{"formula": "protonolysis reaction VCl4(g) + CH3OH(g) → V(CH3O)Cl3(g) + HCl(g)", "xc": "PBE0-D3(BJ)//ωB97X-D3(BJ)", "remark": "the same calculation in ωB97M-V missed its lab check on transition metals' reaction enthalpies", "reaction enthalpy ΔH_r (298 K) [kJ/mol]": -18.5}
{"formula": "gas-phase protolysis TiCpCl2F + HF → TiCpClF2 + HCl", "xc": "r²SCAN-D4//ωB97X-D3(BJ)", "remark": "the same calculation in ωB97M-V missed its lab check on transition metals' reaction enthalpies", "reaction enthalpy ΔH_r (298 K) [kJ/mol]": -22.2}
{"formula": "gas-phase protolysis Si(CH3)4 + CH3C(O)OH → Si(CH3)3(OC(CH3)(O)) + CH4", "xc": "PW6B95-D3(BJ)//ωB97X-D3(BJ)", "reaction enthalpy ΔH_r (298 K) [kJ/mol]": -110.2}
{"formula": "the gas-phase abstraction Al(CH3CH(CH3)O)(CH3)2 + Cl → Al(CH3CH(CH2)O)(CH3)2 + HCl", "xc": "PBE0-D3(BJ)//ωB97X-D3(BJ)", "reaction enthalpy ΔH_r (298 K) [kJ/mol]": -8.6}
{"formula": "exchange reaction Nb(CH3)2F3(g) + Al(CH3)3(g) → Nb(CH3)3F2(g) + Al(CH3)2F(g)", "xc": "CCSD(T)//ωB97X-D3(BJ)", "remark": "not checked against measurements", "reaction enthalpy ΔH_r (298 K) [kJ/mol]": -30.5}
{"formula": "gas-phase abstraction Ti(CH3CH(CH3)O)4 + OH → Ti(CH3CH(CH2)O)(CH3CH(CH3)O)3 + H2O", "xc": "PBE0-D3(BJ)//ωB97X-D3(BJ)", "remark": "the same calculation in ωB97M-V missed its lab check on transition metals' reaction enthalpies", "reaction enthalpy ΔH_r (298 K) [kJ/mol]": -62.6}
{"formula": "protonolysis reaction Ga(CH3)2Cl(g) + HCl(g) → Ga(CH3)Cl2(g) + CH4(g)", "xc": "ωB97M-V//ωB97X-D3(BJ)", "reaction enthalpy ΔH_r (298 K) [kJ/mol]": -123.4, "free enthalpy of reaction Δ_rG at 100 °C and 1 bar [kJ/mol]": -120.9, "free enthalpy of reaction Δ_rG at 200 °C and 1 bar [kJ/mol]": -120.2, "free enthalpy of reaction Δ_rG at 300 °C and 1 bar [kJ/mol]": -119.4, "free enthalpy of reaction Δ_rG at 400 °C and 1 bar [kJ/mol]": -118.5}
{"formula": "gas-phase abstraction Ru(Me-amd)2(CO)2 + OH → Ru(CH3NC(CH2)NCH3)(Me-amd)(CO)2 + H2O", "case": "Me-amd: N,N'-dimethylacetamidinate", "xc": "PBE0-D3(BJ)//ωB97X-D3(BJ)", "remark": "the same calculation in ωB97M-V missed its lab check on transition metals' reaction enthalpies", "reaction enthalpy ΔH_r (298 K) [kJ/mol]": -94.7}
{"formula": "the gas-phase protolysis IrCl3 + CH3CH(CH3)OH → Ir(CH3CH(CH3)O)Cl2 + HCl", "xc": "ωB97M-V//ωB97X-D3(BJ)", "remark": "this method missed its lab check on transition metals' reaction enthalpies; strong spin-orbit coupling is left out", "reaction enthalpy ΔH_r (298 K) [kJ/mol]": 7.7, "free enthalpy of reaction Δ_rG at 100 °C and 1 bar [kJ/mol]": 25.9, "free enthalpy of reaction Δ_rG at 200 °C and 1 bar [kJ/mol]": 31.4, "free enthalpy of reaction Δ_rG at 300 °C and 1 bar [kJ/mol]": 37.0, "free enthalpy of reaction Δ_rG at 400 °C and 1 bar [kJ/mol]": 42.5}
{"formula": "protonolysis reaction Sn(OH)Cl3(g) + H2O(g) → Sn(OH)2Cl2(g) + HCl(g)", "xc": "ωB97M-V//ωB97X-D3(BJ)", "reaction enthalpy ΔH_r (298 K) [kJ/mol]": 53.5, "free enthalpy of reaction Δ_rG at 100 °C and 1 bar [kJ/mol]": 54.2, "free enthalpy of reaction Δ_rG at 200 °C and 1 bar [kJ/mol]": 54.0, "free enthalpy of reaction Δ_rG at 300 °C and 1 bar [kJ/mol]": 53.7, "free enthalpy of reaction Δ_rG at 400 °C and 1 bar [kJ/mol]": 53.1}
{"formula": "gas-phase protolysis SiH(CH3)3 + CH3C(O)OH → Si(CH3)3(OC(CH3)(O)) + H2", "xc": "CCSD(T)//ωB97X-D3(BJ)", "reaction enthalpy ΔH_r (298 K) [kJ/mol]": -97.8}
{"formula": "the gas-phase oxidative addition IrCp + CH4 → IrH(CH3)Cp", "xc": "PW6B95-D3(BJ)//ωB97X-D3(BJ)", "remark": "the same calculation in ωB97M-V missed its lab check on transition metals' reaction enthalpies; strong spin-orbit coupling is left out", "reaction enthalpy ΔH_r (298 K) [kJ/mol]": -203.8}
{"formula": "exchange reaction RhH2F4(g) + BH3(g) → RhH3F3(g) + BH2F(g)", "xc": "r²SCAN-D4//ωB97X-D3(BJ)", "remark": "not checked against measurements; a species has a lower, rearranged form; a species is a high-lying quartet, not what would really form", "reaction enthalpy ΔH_r (298 K) [kJ/mol]": -266.8}
{"formula": "the gas-phase protolysis SiH3Br + H2 → SiH4 + HBr", "xc": "PBE0-D3(BJ)//ωB97X-D3(BJ)", "reaction enthalpy ΔH_r (298 K) [kJ/mol]": 71.9}
{"formula": "protonolysis reaction Ir(CH3O)2F4(g) + CH3OH(g) → Ir(CH3O)3F3(g) + HF(g)", "xc": "ωB97M-V//ωB97X-D3(BJ)", "remark": "this method missed its lab check on transition metals' reaction enthalpies; strong spin-orbit coupling is left out", "reaction enthalpy ΔH_r (298 K) [kJ/mol]": -27.0, "free enthalpy of reaction Δ_rG at 100 °C and 1 bar [kJ/mol]": -19.4, "free enthalpy of reaction Δ_rG at 200 °C and 1 bar [kJ/mol]": -16.9, "free enthalpy of reaction Δ_rG at 300 °C and 1 bar [kJ/mol]": -14.4, "free enthalpy of reaction Δ_rG at 400 °C and 1 bar [kJ/mol]": -11.9}
{"formula": "the gas-phase ligand exchange BHCl2 + SiH4 → BH2Cl + SiH3Cl", "xc": "ωB97M-V//ωB97X-D3(BJ)", "remark": "not checked against measurements", "reaction enthalpy ΔH_r (298 K) [kJ/mol]": 2.8, "free enthalpy of reaction Δ_rG at 100 °C and 1 bar [kJ/mol]": -1.8, "free enthalpy of reaction Δ_rG at 200 °C and 1 bar [kJ/mol]": -3.0, "free enthalpy of reaction Δ_rG at 300 °C and 1 bar [kJ/mol]": -4.2, "free enthalpy of reaction Δ_rG at 400 °C and 1 bar [kJ/mol]": -5.5}
{"formula": "gas-phase abstraction step Al(CH3CH(CH3)O)(CH3)2 + O → Al(CH3C(CH3)O)(CH3)2 + OH", "xc": "ωB97M-V//ωB97X-D3(BJ)", "reaction enthalpy ΔH_r (298 K) [kJ/mol]": -44.1, "free enthalpy of reaction Δ_rG at 100 °C and 1 bar [kJ/mol]": -54.9, "free enthalpy of reaction Δ_rG at 200 °C and 1 bar [kJ/mol]": -58.1, "free enthalpy of reaction Δ_rG at 300 °C and 1 bar [kJ/mol]": -61.4, "free enthalpy of reaction Δ_rG at 400 °C and 1 bar [kJ/mol]": -64.8}
{"formula": "gas-phase protolysis Ru(MeCp)2 + HCl → Ru(MeCp)Cl + MeCpH", "case": "MeCpH: 1-methylcyclopentadiene", "xc": "ωB97M-V//ωB97X-D3(BJ)", "remark": "this method missed its lab check on transition metals' reaction enthalpies", "reaction enthalpy ΔH_r (298 K) [kJ/mol]": 193.5, "free enthalpy of reaction Δ_rG at 100 °C and 1 bar [kJ/mol]": 165.9, "free enthalpy of reaction Δ_rG at 200 °C and 1 bar [kJ/mol]": 159.1, "free enthalpy of reaction Δ_rG at 300 °C and 1 bar [kJ/mol]": 152.5, "free enthalpy of reaction Δ_rG at 400 °C and 1 bar [kJ/mol]": 146.1}
{"formula": "gas-phase addition MoO2(C5H7O2)2 + N2H4 → MoO(NH2NH)(C5H7O2)2(OH)", "case": "acac: acetylacetonate", "xc": "r²SCAN-D4//ωB97X-D3(BJ)", "remark": "not checked against measurements", "reaction enthalpy ΔH_r (298 K) [kJ/mol]": -17.6}
{"formula": "the gas-phase protolysis B(CH3)(NH2)2 + NH3 → B(NH2)3 + CH4", "xc": "ωB97M-V//ωB97X-D3(BJ)", "reaction enthalpy ΔH_r (298 K) [kJ/mol]": -72.8, "free enthalpy of reaction Δ_rG at 100 °C and 1 bar [kJ/mol]": -73.8, "free enthalpy of reaction Δ_rG at 200 °C and 1 bar [kJ/mol]": -73.9, "free enthalpy of reaction Δ_rG at 300 °C and 1 bar [kJ/mol]": -74.0, "free enthalpy of reaction Δ_rG at 400 °C and 1 bar [kJ/mol]": -74.0}
{"formula": "the gas-phase ligand exchange TaH3Cp2 + AlH3 → TaH4Cp + AlH2Cp", "xc": "ωB97M-V//ωB97X-D3(BJ)", "remark": "not checked against measurements", "reaction enthalpy ΔH_r (298 K) [kJ/mol]": 182.8, "free enthalpy of reaction Δ_rG at 100 °C and 1 bar [kJ/mol]": 156.5, "free enthalpy of reaction Δ_rG at 200 °C and 1 bar [kJ/mol]": 149.5, "free enthalpy of reaction Δ_rG at 300 °C and 1 bar [kJ/mol]": 142.5, "free enthalpy of reaction Δ_rG at 400 °C and 1 bar [kJ/mol]": 135.4}
{"formula": "RuH2(PF3)4 + NH2 → RuH(PF3)4 + NH3 (abstraction, gas phase)", "xc": "PW6B95-D3(BJ)//ωB97X-D3(BJ)", "remark": "the same calculation in ωB97M-V missed its lab check on transition metals' reaction enthalpies", "reaction enthalpy ΔH_r (298 K) [kJ/mol]": -133.1}
{"formula": "protonolysis reaction TiBr4(g) + PH3(g) → Ti(PH2)Br3(g) + HBr(g)", "xc": "r²SCAN-D4//ωB97X-D3(BJ)", "remark": "the same calculation in ωB97M-V missed its lab check on transition metals' reaction enthalpies", "reaction enthalpy ΔH_r (298 K) [kJ/mol]": 122.4}
{"formula": "protonolysis reaction Ti(OH)2F2(g) + H2O(g) → Ti(OH)3F(g) + HF(g)", "xc": "r²SCAN-D4//ωB97X-D3(BJ)", "remark": "the same calculation in ωB97M-V missed its lab check on transition metals' reaction enthalpies", "reaction enthalpy ΔH_r (298 K) [kJ/mol]": 49.1}